Simulation summary

formula	space group	case	functional	energy of formation [eV]
Ca₂Cu₃NiAs₄	P4̄m2	neutral vacancy on the As sublattice (site 3 of 3), 30-atom host supercell, chemical potentials taken from the elemental phases	DFT-r2SCAN	3.3
Ba₂ScPbO₆	Fm3̄m	neutral antisite Sc on the Ba sublattice, 30-atom host supercell, chemical potentials taken from the elemental phases	r2SCAN+rVV10	-1.9